DFT-r2SCAN gives carbon at the zinc position in ordered ZnSe₀.₂₅S₀.₇₅ [P4̄3m, No. 215] (ordered phase of the alloy) an on-site magnetic moment of C in the -1 charge state, integrated over the PAW sphere of 0.14 μ_B.